Q: What does PBE give for In3AlSb3As (space group Pmmm) (+1.6% uniaxial strain along [100])?
A: The mean density of states in a window of roughly ±0.2 eV centred on EF is 0.559 states/eV per atom, the E_strain is 0.907 meV atom⁻¹ and the applied uniaxial stress (σ > 0 for tension) is 0.513 GPa.

Q: What does revPBE give for germanium (Ge) (space group Ia3̄)?
A: The mean density of states in a window of roughly ±0.2 eV centred on EF is 0.192 states/eV per atom.